In experiments on PdFe (CuAuI type, P4/mmm), the ordered moment is 2.85 μB (for Fe). With LDA, we obtain for cubic PdFe [Pm$\bar{3}$m, #221] (remark: not the ground state) a DOS near E$_F$ (about ±0.2 eV) of 1.568 states/eV per atom, a mean carrier speed at the Fermi energy of 2.658 10⁵ m/s, a spin polarisation near the Fermi level of -85.29 % and a maximum spin magnetic moment on a single atom of 2.923 μ_B.
With SCAN, we obtain for δ′-NbN (-3% isotropic strain within the (10$\bar{1}$0) plane) a DOS near E$_F$ (about ±0.2 eV) of 0.169 states/eV per atom, a mean carrier speed at the Fermi energy of 5.433 10⁵ m/s, an E$_{strained}$ − E$_{unstrained}$ of 43.68 meV per atom and an average in-plane stress (σ$_{xx}$ + σ$_{yy}$)/2 (tensile > 0) of -22.89 GPa.